Computed values

When the gas-phase dissociative ionization e⁻ + RhCp(CO)(PH3) → RhCp(PH3) + CO⁺ + 2 e⁻ is calculated with r2SCAN-D4//ωB97X-D3(BJ) (remark: not checked against measurements; a ground state's spin is unsure), the thermochemical threshold energy at 0 K is 16.49 eV.

When the N + K system (two neutral atoms in free space) (lowest-energy state found, with respect to the isolated atoms) is calculated with scalar-relativistic ωB97M-V (remark: not checked against measurements), the interaction energy (1.4 Å apart) is 4.178 eV, the interaction energy (1.5 Å apart) is 2.919 eV, the interaction energy (1.6 Å apart) is 2.042 eV, the interaction energy (1.8 Å apart) is 0.557 eV, the interaction energy (2 Å apart) is -0.599 eV and the interaction energy (2.2 Å apart) is -1.044 eV.

When gaseous InH2(SMe)⁺ (doublet, cation of: dihydrido(methanethiolato)indium) is calculated with ωB97X-D3(BJ), the Hirshfeld charge on the In atom is 0.71 e, the Hirshfeld charge on each lone H on the central In is -0.06 e, the Hirshfeld charge on the methanethiolato ligand is 0.41 e, the Hirshfeld spin population on the In atom is 0.04, the Hirshfeld spin population on each lone H on the central In is 0 and the Hirshfeld spin population on the methanethiolato ligand is 0.97.

We ran HSE06 (partly with r2SCAN force constants) + T-matrix and Boltzmann transport on interstitial H in alpha-Al2O3 (space group R-3c) (charge -1, no free-carrier scattering, 1e20 defects/cm³) (remark: the same calculation in r2SCAN missed its lab check on dopants that give free carriers; the defect's scattering is probably a little low) and found that its mean phonon-defect scattering rate from the force-constant change alone (2 THz) is 0.77 ns⁻¹, its mean phonon-defect scattering rate from the force-constant change alone (3 THz) is 4.0 ns⁻¹, its mean phonon-defect scattering rate from the force-constant change alone (4 THz) is 13 ns⁻¹, its mean phonon-defect scattering rate from the force-constant change alone (6 THz) is 120 ns⁻¹, its mean phonon-defect scattering rate from the force-constant change alone (8 THz) is 120 ns⁻¹ and its mean phonon-defect scattering rate from the force-constant change alone (12 THz) is 140 ns⁻¹.

We ran r²SCAN on S substituting for W at the coincidence interface of tetragonal WSi2(110) with Si-terminated 3C-SiC(111) (0.71 nm² of interface per solute atom, surface cell ratio 4:9, relative rotation 0.2°, residual SiC strain -1.7% / -2.5%) (remark: this method missed its lab check; an idealized interface, with no sites tried inside the SiC) and found that its Rice-Wang change in the work of separation per solute atom (negative if embrittling) (solute on the WSi2 fracture surface) is -1.68 eV and its change in the work of separation per area (solute on the WSi2 fracture surface) is -0.38 J/m².

We ran rev-vdW-DF2 on SiHN(C(CH<sub>3</sub>)(NCH(CH<sub>3</sub>)<sub>2</sub>))(CH(CH<sub>3</sub>)<sub>2</sub>)* → iPr-amd* + SiH* on Co(0001) (iPr-amd: N,N'-diisopropylacetamidinate) and found that its N-Si distance in the transition state (breaking bond) is 2.61 Å, its magnitude of the transition state's imaginary frequency (rigid slab) is 103 cm-1, its net Bader charge on the adsorbate in the transition state is -0.09 e and its zero-point correction to the forward barrier is -0.06 eV.

When an O atom (bonded to 3 In and 1 Ga at 1.88 to 2.61 Å) in non-crystalline In–Ga–Zn oxide with [In]:[Ga]:[Zn] = 2:2:1 (undefected host, quenched structure no. 1) is calculated with HSE06 on r2SCAN geometries (remark: such values missed their lab check; a learned potential made the glass), the quadrupole coupling C_Q of ¹⁷O is -3.81 MHz.

When H2 adsorbed on hydroxylated monoclinic ZrO2(-111), with 4.5 bridging OH per nm², carrying the product of O-H* + Ru(EtCp)2 → O-Ru(EtCp)* + EtCpH (1.33 nm² cell) is calculated with HSE06-D3(BJ)//r2SCAN+rVV10 (remark: not checked against measurements; the precursor's own reaction is doubtful), the molecular adsorption energy (negative if bound) is -0.21 eV.

When thermal AB-cycle ALD of CoSi<sub>2</sub> (A = Co(CO)<sub>3</sub>(NO), B = Si<sub>3</sub>H<sub>8</sub>) on Si-terminated CoSi<sub>2</sub>(111) (doses: 10 Pa for 2 s then 100 Pa for 10 s, with 5 s purges) is calculated with a mean-field microkinetic model on rev-vdW-DF2 (worse than guessing on published processes) (remark: this model missed its lab check; the model has no sink for the precursor's carbon, so any that stays limits growth; saturation is unsure, as dense layers rebuild the surface; no growth of CoSi2, with solid Si3N4 favoured; that may be false, as this functional puts deposition too far uphill; not yet steady), the net Co growth per cycle (300 °C) is 0.031 atoms/nm², the net Si growth per cycle (300 °C) is 0.062 atoms/nm², the net Co growth per cycle (400 °C) is 0.027 atoms/nm² and the net Si growth per cycle (400 °C) is 0.054 atoms/nm².

When an O atom (bonded to 2 In and 2 Zn; 3.87 Å from the defect) at interstitial H (charge +1; as a hydroxyl; nearest metals Ga at 2.3 Å, Zn at 2.5 Å, Zn at 2.7 Å, In at 2.8 Å and In at 3.5 Å) in amorphous InGaZnO4 (cooled at 270 K/ps) is calculated with HSE06 on r2SCAN geometries (remark: such values missed their lab check; a learned potential made the glass; includes a lasting rearrangement of the glass), the quadrupole coupling C_Q of ¹⁷O is -2.14 MHz.

We ran r2SCAN+rVV10 on the band of the bend of SiH bonded to two Cl and Ge (the lower in wavenumber of 2 such; one mode per cell) at the reacting site after the step SiH2Cl2(g) → SiHCl2* + H* (at neighbouring atoms of two dimers in one row (bare Ge and bare Ge)) on pristine Si(001)(2×1) (lateral cell size 2.4 nm²) (remark: the product may have lower forms) and found that its harmonic wavenumber is 730 cm-1 and its harmonic wavenumber with D in place of H is 553 cm-1.

We ran HSE06 on r2SCAN geometries on a Zn atom (bonded to 3 O; 3.24 Å from the defect) at an O vacancy holding one H (charge -1; as H on metal; the missing O was bonded to 2 Ga and 1 Zn; nearest metals Ga at 1.6 Å, Zn at 2.0 Å, In at 3.0 Å, Zn at 3.2 Å and Zn at 3.4 Å) in non-crystalline In–Ga–Zn oxide with [In]:[Ga]:[Zn] = 1:1:2 (remark: such values missed their lab check; a learned potential made the glass; it may ionize in a larger cell; metals trap two of the electrons, and in HSE06 such forms are almost never as stable as charge +1; includes a lasting rearrangement of the glass; the sign means little, as η is near 1) and found that its quadrupole coupling C_Q of ⁶⁷Zn is -49.6 MHz.